We ran HSE06 on ordered PbSn0.5Ge0.5Te2 [R3m] and found that its magnetization M is 0.00 μB per atom.
We ran HSE06 on KLa2Ga3Ge5As4O2 [P21/m] and found that its magnetization M is 0.00 μB per atom.
We ran r²SCAN+rVV10 on Ag2Te17 [C2] and found that its magnetization M is 0.00 μB per atom.
We ran r2SCAN on K6AlAs2 [Ibam] (remark: the magnetic order is undecided) and found that its magnetization M is 0.06 μB per atom.
We ran r²SCAN+rVV10 on Mg3CdPo4 [Pmn21] and found that its magnetization M is 0.00 μB per atom.
We ran HSE06 on Cs2ZnPb [P6_3/mmc] and found that its magnetization M is 0.00 μB per atom.
When K2LiCoH6 [Pnnm] is calculated with r²SCAN+rVV10, the magnetization M is 0.00 μB per atom.
When Ti3Mn4FeCo4Ge4 [R3m] is calculated with r2SCAN, the magnetization M is 0.25 μB per atom.
We ran r2SCAN on BeSiS3 [P4_2/mnm] and found that its magnetization M is 0.00 μB per atom.
When Sr2WO5 [P2_12_12_1] is calculated with r²SCAN+U, the magnetization M is 0.00 μB per atom.
We ran LDA on Sr15LaBi12Br4 [Im-3m] and found that its magnetization M is 0.00 μB per atom.
When Sr2Mg2Sb3 [C2/m] is calculated with r²SCAN+rVV10, the magnetization M is 0.00 μB per atom.